Calculated properties

Compound  Case  Theory  Remark  ΔE_vac relative to the adsorbate-free surface [eV]
a-SiO₂ with OH coverage of 4.1 nm⁻²  adsorbed product of the step O-H* + Si(nPr)(OMe)3 → O-Si(nPr)(OMe)2* + MeOH, coverage 0.69 per nm²  r2SCAN on r2SCAN+rVV10 geometries  one small patch, and a learned potential made the glass; the surface is metastable, as it has a lower form; the product may have lower forms  -0.60